compound  space group  case  functional  remark  result
MnCoNi6  P4/mmm  -3% uniaxial strain along [110], other dimensions held  DFT (PBEsol)  -  average nearest-neighbor distance ⟨dNN⟩ 2.391 Å; shortest Mn–X distance (X in the first shell) 2.391 Å; maximum first-shell bond length around manganese 2.478 Å
InGaAl2Sb4  Cm  +1% uniaxial deformation along [001], cell otherwise fixed  DFT (PBEsol)  -  average nearest-neighbor distance ⟨dNN⟩ 2.676 Å; shortest In–X distance (X in the first shell) 2.788 Å; maximum first-shell bond length around indium 2.817 Å
RhPt  R-3m  +1.6% biaxial strain in the (0001) plane, other dimensions held  DFT (PBEsol)  -  average nearest-neighbor distance ⟨dNN⟩ 2.731 Å; shortest Rh–X distance (X in the first shell) 2.731 Å; maximum first-shell bond length around rhodium 2.772 Å
Ti3Sb  Pm-3n  -3% uniaxial strain along [110], other dimensions held  DFT (PBE)  -  average nearest-neighbor distance ⟨dNN⟩ 2.649 Å; shortest Ti–X distance (X in the first shell) 2.559 Å; maximum first-shell bond length around titanium 3.211 Å
Ta3NbC4  R-3m  under biaxial strain of +3% in the (0001) plane, other dimensions fixed  DFT (LDA)  -  average nearest-neighbor distance ⟨dNN⟩ 2.252 Å; shortest Ta–X distance (X in the first shell) 2.244 Å; maximum first-shell bond length around tantalum 2.260 Å
MnGaAlS4  -  two-dimensional (2D) nanosheet, in-plane uniaxial ε = +1.5%, ⊥ shortest lattice translation  DFT (PBE)  -  average nearest-neighbor distance ⟨dNN⟩ 2.324 Å; thickness d from the bottommost to the topmost atom 9.148 Å; shortest Al–X distance (X in the first shell) 2.201 Å; maximum first-shell bond length around aluminum 2.354 Å; in-plane strain perpendicular to the loading direction -0.636 %
MnPtGa  F-43m  in the unit cell of MnPtSb  DFT (PBEsol)  -  average nearest-neighbor distance ⟨dNN⟩ 2.659 Å; mean Ga-site bond distance (CN = 4) 2.659 Å
hexagonal GeO2  -  at 4.5 GPa  DFT (PBEsol)  doubtful  average nearest-neighbor distance ⟨dNN⟩ 1.746 Å; shortest O–X distance (X in the first shell) 1.746 Å; maximum first-shell bond length around oxygen 1.757 Å
ZrNb2MoN4  P2/m  on the lattice of TiNb2MoN4  DFT (PBEsol)  -  average nearest-neighbor distance ⟨dNN⟩ 2.156 Å; mean Zr-site bond distance (CN = 6) 2.226 Å
TaVMoC2  R3m  +4.5% uniaxial deformation along [1-100], cell otherwise fixed  DFT (r2SCAN)  -  average nearest-neighbor distance ⟨dNN⟩ 2.125 Å; shortest V–X distance (X in the first shell) 2.149 Å; maximum first-shell bond length around vanadium 2.216 Å
Mg3ZnS3Se  Pmm2  under biaxial strain of -3% in the (001) plane, other dimensions fixed  DFT (PBEsol)  -  average nearest-neighbor distance ⟨dNN⟩ 2.363 Å; shortest S–X distance (X in the first shell) 2.302 Å; maximum first-shell bond length around sulfur 2.406 Å
stannite-type Cu2MnSnS4  -  +1.5% uniaxial deformation along [100], cell otherwise fixed  DFT (PBE)  -  average nearest-neighbor distance ⟨dNN⟩ 2.363 Å; shortest Sn–X distance (X in the first shell) 2.489 Å; maximum first-shell bond length around tin 2.489 Å
ScPt3  Pm-3m  in the unit cell of YPt3  DFT (PBEsol)  -  average nearest-neighbor distance ⟨dNN⟩ 2.872 Å; mean Sc-site bond distance (CN = 12) 2.872 Å
NaBiTe2  I41/amd  shear strain of +2.25% between the [110] and [001] directions  DFT (r2SCAN)  doubtful: the cells may differ in a second way, such as a distortion that only some of them made, so their differences needn't come from the stated change  average nearest-neighbor distance ⟨dNN⟩ 3.017 Å; shortest Na–X distance (X in the first shell) 3.145 Å; maximum first-shell bond length around sodium 3.374 Å
Ga2InN3  P-3m1  in the unit cell of Sc2InN3  DFT (PBE)  -  average nearest-neighbor distance ⟨dNN⟩ 2.266 Å; mean Ga-site bond distance (CN = 6) 2.250 Å
K2MoCl3Br3  R3m  -2.25% uniaxial strain along [0001], other dimensions held  DFT (PBE)  -  average nearest-neighbor distance ⟨dNN⟩ 2.704 Å; shortest K–X distance (X in the first shell) 3.561 Å; maximum first-shell bond length around potassium 3.666 Å